Computed values

compound, symmetry, functional, theoretical band gap [eV], measured
AcCuSbH, P3m1, DFT (r2SCAN), 0.52, -
Ba8CuGa2, C2/m, DFT (r2SCAN), 0.00, -
KLiPbF6, P-31c, hybrid DFT (HSE06), 5.72, -
Cs3LiPu2Cl9, P-3m1, r2SCAN+rVV10, 0.00, -
Fr2Np2O7, C2/m, hybrid DFT (HSE06), 3.14, -
SrZn2F7, Cmmm, hybrid DFT (HSE06), 0.00, -
SrPaUS6, P-31c, r2SCAN+rVV10, 1.16, -
C7H6FNO, P21/c, hybrid DFT (HSE06), 4.72, -
α-gallium fluoride, -, hybrid DFT (HSE06), 7.75, band gap 9.6 eV (rhombohedral)
RbBrCl2, R-3m, hybrid DFT (HSE06), 3.49, -
K3AgF7, Cm, DFT (r2SCAN), 0.77, -
Ba2Bi2O2Te3, C2/m, hybrid DFT (HSE06), 1.70, -
Ag3ZrF8, Pm-3m, hybrid DFT (HSE06), 0.00, -
K6PuO6, R-3, hybrid DFT (HSE06), 2.71, -
Cs2BaP2O7, P21/c, hybrid DFT (HSE06), 6.47, -
Rb4Mo5O15(SeO3)2·2H2O, C2, DFT (r2SCAN), 3.12, -
cubic strontium hafnate, Pm-3m, GW (G0W0 from r2SCAN), 6.07, band gap 6.1 eV (cubic perovskite)
Ba4BiAsI2, P2/m, hybrid DFT (HSE06), 1.31, -
VRh6Al, P4/mmm, DFT (r2SCAN), 0.00, -
9M-barium iridate, -, hybrid DFT (HSE06), 0.53, "BaIrO3 (9R, C2/m): optical gap 0.15 eV (single crystal, approximate, gap opening below the 180 K magnetic transition)"
HgZnS2, P-4m2, hybrid DFT (HSE06), 1.54, -
Fr2RbYbF6, Fm-3m, hybrid DFT (HSE06), 6.78, -
Tl2AlCr2S6, C2/m, DFT (r2SCAN), 0.00, -
LiCuBr2, I-42d, DFT (r2SCAN), 2.18, -